Computed values

Compound; Space group; System; Theory; Remark; Mean density of states in a window of roughly ±0.4 eV centred on E_F [states/eV per atom]
WRuNi2; P4/mmm, #123; -; N12; -; 0.735
GaSiTe4; I-4, #82; iodine-on-tellurium substitution (I_Te), site fraction 1/20; optB88-vdW; -; 0.608
La2ZrPd9; P4/mmm, #123; neutral lanthanum vacancy (V_La), simulation box of 24 atoms; DFT-PBEsol; -; 0.565
Ca11LaAg8Ga4; I4/mmm, #139; -; HISS; -; 0.521
ZrPd2Sb; P63/mmc; Ge substituting for Sb, 1 in 8; DFT-PBEsol; -; 0.545
AgAl4; C2/m, #12; germanium-on-aluminum substitution (Ge_Al), site fraction 1/24; DFT (r2SCAN); -; 0.344
Ti2V2Cu; Fmmm, #69; -; r2SCAN+rVV10; -; 1.171
BaRu2BP; I4mm, #107; neutral barium vacancy (V_Ba), simulation box of 25 atoms; hybrid DFT (HSE06); doubtful: the average over energy may be far from the value at the Fermi level itself, and can even change the other way; 0.256